Calculated properties

Compound  System  Functional  Remark  net Ir loading per cycle at T = 100 °C [atoms/nm²]  net Ir loading per cycle at T = 200 °C [atoms/nm²]
thermal ALD of Ir on Ir(111) from Ir(CH2CHCHCH2)Cp, then O2, then H2  doses: 10 Pa for 2 s then 100 Pa for 10 s then 100 Pa for 10 s, with 5 s purges  a mean-field microkinetic model on rev-vdW-DF2 (worse than guessing on published processes)  this model missed its lab check; the model has no sink for the precursor's carbon, so any that stays limits growth; self-limited growth, with solid C favoured  0.17  0.42